crystal & system & theory & spin density integrated over the atom's Voronoi cell [electrons] \\
\hline
silicon (Si) & Ga substitutional paired with Fe at an interstitial site, charge +1, spin 2, about Cs symmetry, nucleus: Si with 4 Si at 2.36 to 2.42 Å and 1 Fe at 2.72 Å, 2.72 Å from the atom with the most spin & r2SCAN on HSE06 geometries & 0.034 \\